Simulation summary

| Crystal | Space group | System | Functional | Remark | Electron affinity [eV] | measured |
|---|---|---|---|---|---|---|
| m-Li2ZrO3 | - | (010) facet, 4.5 Å thick film | r2SCAN meta-GGA | - | 2.73 | - |
| In4AlAs2Sb3 | Cm, monoclinic | (010) facet, 8.9 Å thick film | PBE+D3(BJ) | - | 3.67 | - |
| Ca2SnGe | Amm2, orthorhombic | (010) facet, 4.6 Å thick film | GGA-PBEsol | - | 2.82 | - |
| BiSb3S3Te3 | Cm | sheet, 2 layers | DFT-LDA | doubtful | 5.64 | - |
| beta-Si3N4 | - | (0001) facet, 4.4 Å thick film | GGA-PBEsol | - | 4.63 | Si3N4 (amorphous): electron affinity 2.1 eV |
| geikielite (MgTiO3) | - | (0001) facet, 9.2 Å thick film | GGA-PBEsol | - | 2.30 | - |
| zinc-blende GaP | F-43m, cubic | (110) facet, 5.8 Å thick film | LAK | - | 4.84 | electron affinity 3.45 eV (single crystal, (110) face, cleaved surface, approximate preliminary value, photoemission) |
| diamond cubic Si | - | (111) facet, 18.9 Å film with H-terminated surfaces | RPBE | - | 3.75 | - |
| GaPO4 | I-4, tetragonal | (100) facet, 7.4 Å thick film | GGA-PBEsol | - | 5.41 | - |
| BiSbSe2Te | R3m, rhombohedral | freestanding sheet, 2L | HSE06@PBE | - | 4.52 | - |
| Bi2O2Se | I4/mmm, tetragonal | (101) facet, 11.1 Å thick film | r2SCAN meta-GGA | - | 3.00 | - |
| CdHgS2 | P3m1, trigonal | (11-20) facet, 8.3 Å thick film | rev-vdW-DF2 | - | 4.85 | - |
| KNO3 | R3m, rhombohedral | (11-20) facet, 11.0 Å thick film | PBE0@PBE | - | 1.96 | - |
| Bi2Te2S | - | freestanding sheet | GGA-PBEsol | - | 4.65 | - |
| ZrTiO4 | - | (100) slab, roughly 10 Å in thickness, outermost O sites occupied by Se | GGA-PBE | - | 4.87 | - |
| BP | - | (110) slab, roughly 10 Å in thickness, outermost P sites occupied by N | WC | - | 4.25 | - |
| Al2CTe | R3m, rhombohedral | (11-20) facet, 11.0 Å thick film | GGA-PBE | - | 3.97 | - |
| M'-YTaO4 | P2/c, monoclinic | (010) facet, 10.8 Å thick film | HSE06@PBE | - | 2.77 | - |
| Ba2YNbO6 | Fm-3m | (110) surface, 6.0 Å film | r2SCAN meta-GGA | - | 2.43 | - |
| InScAl2O6 | P21/c, monoclinic | (001) facet, 5.1 Å thick film | PBEsol0 | - | 3.58 | - |
| GaAlPSb | - | (11-20) slab, around 8 Å in thickness, indices relative to the ordered structure's axes, outermost Sb exchanged for N | HSE06@PBE | - | 3.68 | - |
| SnGe3AsS2Cl | Pm, monoclinic | freestanding sheet, number of layers: 1 | HSE06@PBE | doubtful | 3.87 | - |
| HfTiGe2Te8 | - | freestanding sheet | r2SCAN meta-GGA | - | 4.12 | - |
| SnPt2Se6 | - | freestanding sheet | GGA-PBEsol | - | 4.43 | - |